Compound & Case & Theory & d$_{NN}$(Co–O) at q = -1 [Å] & off-center displacement of Co (charge state -1) [Å] & d$_{NN}$(Co–O) at q = -3 [Å] & off-center displacement of Co (charge state -3) [Å] \\
\hline
LiNbO3-type lithium metatantalate & point defect Co$_\text{Ta}$ & DFT-r2SCAN & 1.85 & 0.03 & 2.00 & 0.01 \\